Computed values

1. gaseous [SiMe2]2: PBE0-D3(BJ) dipole moment 0.00 D, HOMO energy -4.82 eV, calculated HOMO-LUMO gap 4.21 eV, zero-point energy 389.3 kJ/mol, standard entropy at 298 K 418 J/(mol K), harmonic wavenumber of the strongest infrared band 856 cm-1
2. cassiterite (tin(IV) oxide), F_O–Ga_Sn, q = 0: r2SCAN meta-GGA (remark: such values missed their lab check) initial-state O 1s binding-energy shift from the perfect crystal (one atom 2.0 Å from the defect's centre) -0.01 eV, initial-state O 1s binding-energy shift from the perfect crystal (mean over 2 atoms 2.2 Å from the defect's centre) -0.27 eV, initial-state O 1s binding-energy shift from the perfect crystal (one atom 2.4 Å from the defect's centre) -0.36 eV, initial-state O 1s binding-energy shift from the perfect crystal (one atom 3.1 Å from the defect's centre, the lower in value of 2 sorts there) -0.27 eV, initial-state O 1s binding-energy shift from the perfect crystal (mean over 2 atoms 3.1 Å from the defect's centre, the higher in value of 2 sorts there) 0.10 eV, initial-state O 1s binding-energy shift from the perfect crystal (mean over 2 atoms 3.2 Å from the defect's centre) 0.15 eV
3. isolated neutral Ge–Tl atom pair, lowest state found, referenced to the free atoms: scalar-relativistic r2SCAN (remark: not checked against measurements) interaction energy (0.35 Å apart) 8949.8 eV, interaction energy (0.4 Å apart) 6165.6 eV, interaction energy (0.45 Å apart) 4361.0 eV, interaction energy (0.5 Å apart) 3115.8 eV, interaction energy (0.6 Å apart) 1644.6 eV, interaction energy (0.7 Å apart) 935.0 eV
4. amorphous Al₂O₃ capacitor with TiN(001) electrodes and 5.2 excess O atoms per nm², O atom (bonded to 1 Ti at 1.70 Å and 1 Al at 1.84 Å with an angle of 172°; 1.9 Å into the amorphous Al2O3 from the electrode's outer plane) in a stack: r2SCAN meta-GGA (remark: one small model of the interface; the stack has a lower, rebuilt form) Bader charge of O (ground state) -1.18 e, gain of electrons on the atom with a core hole (in the bands within about 1 eV of the Fermi level) -0.01
5. gaseous SnHI3, name: hydridotriiodotin: ωB97X-D3(BJ) Sn-H distance 1.692 Å, Sn-I distance (center to ligand) 2.622 Å, H-Sn-I angle 110 degrees, I-Sn-I angle 109 degrees
6. gaseous SeHPh: PBE0-D3(BJ) Se-H distance (centre to ligand) 1.464 Å, Se-C distance (centre to ligand) 1.904 Å, intrinsic atomic orbital charge on the central Se 0.05 e, Bader charge on the central Se 0.25 e
7. fcc metallic rhodium, Rh-vacancy-assisted migration of Rh-site Sn, path: the lowest for long-range travel: GGA-PBEsol (remark: this method missed its lab check) migration barrier at a hydrostatic volume change of -1.5% 2.267 eV, migration barrier at a hydrostatic volume change of +1.5% 2.110 eV, migration barrier at -2% biaxial strain in the (111) plane in the most favourable orientation 2.274 eV, migration barrier at +2% biaxial strain in the (111) plane in the most favourable orientation 2.001 eV, migration barrier at -1% strain under uniaxial stress along [100] in the most favourable orientation 2.134 eV, migration barrier at +1% strain under uniaxial stress along [100] in the most favourable orientation 2.063 eV
8. amorphous In-Zn-O with In:Zn = 1:1, Zn atom (bonded to 4 O at 1.95 to 2.04 Å), non-defective cell, melt-quench realization 4: r2SCAN meta-GGA (remark: such values missed their lab check; a learned potential made the glass) quadrupole coupling C_Q of ⁶⁷Zn 27.8 MHz, field-gradient asymmetry η 0.48